* Nb2LiKO6 (R3): MACE-MPA-0+D3(BJ) (machine-learned potential) (remark: doubtful: the cell and its end members may not have kept one structure) ΔE_mix vs. R3c LiNbO3 and R3c KNbO3 59.43 meV atom⁻¹